- corundum (Al2O3), Ca-vacancy pair (Ca_Al–V_O), in its lowest form at each charge: HSE06 (remark: not checked against measurements) V_rel (q = 0) 8.9 Å3
- β-SiC, vacancy-H pair (V_Si–H_i), in its lowest form at each charge: r²SCAN (remark: the spin is unsure; not checked against measurements) relaxation volume of the defect with charge -1, electron chemical potential at the VBM 3.0 Å3, trace of the relaxation volume tensor for q = -1, EF at the CBM 3.5 Å3, change in formation energy per unit tensile biaxial strain in the (001) plane for charge state -1 with the Fermi level at the valence band maximum -58 meV/%, dE_f/dε for uniaxial stress ∥ [110] (ε > 0 in tension, q = -1, EF = E_VBM, min. over orientations) -42 meV/%, upper limit over orientations of the formation energy vs. tensile strain slope, uniaxial stress along [110], charge -1, Fermi energy at the valence band edge -20 meV/%